{"compound": "SnGeSe2", "space_group": "Cmc21", "system": "(1 1 0) face, 12.5 Å thick film", "method": "LDA", "electron affinity χ [eV]": 4.08}